| Compound | Space group | Functional | Result |
|---|---|---|---|
| Ti2TaPtN | P4/mmm | r2SCAN | density of states at the Fermi level 0.56 per eV per atom |
| ordered K1.5Na0.5CeO3 | C2/m | r2SCAN | electron effective mass m* 25.00 m_0 |
| Ca2GaN | Cmcm | r2SCAN | cell volume per atom 20.3 Å^3/atom |
| Na3FeSe3 | P21/c | r2SCAN | electron effective mass along b 8.0 m_0; electron effective mass at 2° from the normal to the ab plane 37 m_0 |
| Li2PoO3 | Cmme | r²SCAN+rVV10 | average Bader charge of Li 0.90 e; average Bader charge of Po 2.25 e; average Bader charge of O -1.35 e |
| Li3Pd2Sn | Fddd | r2SCAN | width of the hyperbolic region 0.00 eV; mean imaginary part of the interband dielectric function from 800 to 2500 nm 27 |
| BiSc2TaO8 | Cmmm | r2SCAN | stiffness matrix element C44 77.5 GPa; stiffness matrix element C55 107 GPa; stiffness matrix element C66 36.4 GPa |
| Cs2Ni3Se4 | Fmmm | GW (G₀W₀@r²SCAN) | computed energy band gap 1.41 eV |
| Hf4PdAl | I422 | r2SCAN | plasma energy 2.49 eV; v_F,rms 2.13 ×10⁵ m/s; ρ·λ 19.4 ×10⁻¹⁶ Ω m²; ω_p,min 2.00 eV; largest principal value of ω_p 3.25 eV; product of resistivity and electron mean free path along the most favourable axis 12.6 ×10⁻¹⁶ Ω m² |
| La2Zn5In | Cmcm | r2SCAN | average Bader volume per La atom 23.8 Å³; average Bader volume per Zn atom 19.1 Å³; average Bader volume per In atom 30.4 Å³ |
| RbBaTaO4 | P21/m | r²SCAN+rVV10 | energy above the ground-state hull 145 meV/atom; cohesive energy 6.12 eV atom⁻¹; ρ 4.43 g cm⁻³; ΔH_f (incl. SOC) -2.862 eV atom⁻¹ |
| La4SbTeSe2 | Imma | r²SCAN+rVV10 | ħω_p (intraband, unscreened) 3.03 eV; unscreened plasma energy (minimum over polarisation directions) 2.81 eV; lowest plasmon energy ħω_pl 10.91 eV; solar absorptance of an opaque sample 58 %; visible light transmittance of a 10 nm film 61 %; width of the hyperbolic region 0.00 eV |
| ferric orthophosphate (FePO4) | P6422 | r²SCAN+U | absolute value of eQV_zz/h at the oxygen nucleus 6.44 MHz; position of the highest-frequency peak in the oxygen NQR spectrum 1.93 MHz |
| Ti3NiIr2In2Al | Amm2 | r2SCAN | enthalpy of formation -0.67 eV atom⁻¹ |
| Ba3Cr2TaO9 | Ama2 | HSE06 | maximum magnitude of the atomic-sphere moment μ(Cr) 2.11 Bohr magnetons; maximum magnitude of the atomic-sphere moment μ(O) 0.16 Bohr magnetons |
| Hf2NbAu | P4/mmm | r2SCAN | B_0 144 GPa |